Calculated properties

Task: estimate the a mean-field microkinetic model on RPBE//rev-vdW-DF2 (worse than guessing on published processes) result for iridium thermal ALD on the Ir(211) surface by alternating Ir(acac)(CO)2 and Si2H6 pulses (doses: 10 Pa for 2 s then 100 Pa for 10 s, with 5 s purges, acac: acetylacetonate) (remark: this model missed its lab check; every site acts as a step edge in the model; the precursor already loosens a ligand as it lands; the model has no sink for the precursor's carbon, so any that stays limits growth; no growth of Ir, with solid Ir3Si4 favoured; that may be false, as this functional puts deposition too far uphill).
Answer: net Ir deposition per ALD cycle at 100 °C 0.00 atoms/nm², net Ir deposition per ALD cycle at 200 °C 0.00 atoms/nm², net Ir deposition per ALD cycle at 300 °C 0.00 atoms/nm² and net Ir deposition per ALD cycle at 400 °C 0.00 atoms/nm²

Q: What does a mean-field microkinetic model on rev-vdW-DF2 (worse than guessing on published processes) give for IrSi thermal ALD (IrCl(CO)3 → Si3H8 pulse sequence) on IrSi(011) (Si-terminated, b < a < c) (doses: 10 Pa for 2 s then 100 Pa for 10 s, with 5 s purges) (remark: this model missed its lab check; growth from the precursor alone may be false; the model has no sink for the precursor's carbon, so any that stays limits growth; some by-products' volatility is assumed; unlimited, CVD-like growth from an endless supply of gas, off the film's composition; the amount may depend on the film's assumed reach)?
A: The net Ir deposition per ALD cycle at 400 °C is 75 atoms/nm² and the net Si deposition per ALD cycle at 400 °C is 120 atoms/nm².